* IrPdGe [P63/mmc], at a pressure of 16 GPa: DFT (PBE) density of states within about 0.2 eV of the Fermi level 0.488 states/eV per atom